Calculated properties

Formula & Case & Functional & Remark & A$_{iso}$(¹¹⁵In) [MHz] & ¹¹⁵In HFCC (smallest-magnitude principal component) [MHz] & A$_{mid}$(¹¹⁵In) (hyperfine principal value of intermediate magnitude) [MHz] & ¹¹⁵In hyperfine coupling tensor principal component (largest in magnitude) [MHz] \\
\hline
low-density amorphous InGaZnO$_{4}$ (4.75 g/cm³) & In atom (neighbours O at 2.05, 2.13, 2.13, 2.15 and 2.20 Å; nearest metal Zn at 2.92 Å; 4.19 Å from the defect) at an O vacancy (charge +1; the missing O was bonded to 2 In, 1 Ga and 1 Zn; nearest metals Ga at 2.1 Å, In at 2.1 Å, Zn at 2.6 Å, In at 2.6 Å and Zn at 3.5 Å) & HSE06 on r²SCAN geometries & not checked against measurements; a learned potential made the glass; this method's Ga and In couplings were 30 to 70% too small in two measured radicals; the isotropic part lacks core polarization; this form is never the stable one in HSE06 & 78.9 & 78.0 & 78.3 & 80.3 \\